- VMoO5F [Pm]: r2SCAN+rVV10 energy of formation -2.35 eV per atom